Simulation summary

With HISS, we obtain for nitrogen vacancy near the interface of (0001)-oriented GaN with HfO2 (0.9 Å into the GaN from interface 2 (N-face (000-1) GaN against HfO2), site bonded to 3 Ga + 1 Hf) (remark: one site in one model; one charge is only metastable; the same calculation in HSE06 missed its lab check) a defect transition level (-1/-2) above EV of GaN of 4.32 eV and a defect transition level (-1/-3) above EV of GaN of 4.08 eV.

Calculations on the nitrogen-vacancy–fluorine complex near the interface of SiO2-capped polar GaN (depth 5.9 Å in the GaN, N-polar (000-1) face against SiO2, interface 2) with HSE06 (remark: one site in one model; a metastable level; this method missed its lab check) yield a defect transition level (+2/+1) above EV of GaN of 2.94 eV and a defect transition level (+1/0) above EV of GaN of 2.45 eV.

With r2SCAN, we obtain for O_i near the Al2SiO5/GaN(0001) interface (3.1 Å into the amorphous Al2SiO5 from interface 2, the N face, (000-1), of GaN against Al2SiO5, bonded to 1 Al + 1 O at charge +1, bonded to 1 Al + 1 Si at charge -2) (remark: one site in one model; one charge is only metastable; the glass itself may hold the carrier; the same calculation in HSE06 missed its lab check) a defect transition level (+1/0) above EV of GaN of -0.36 eV.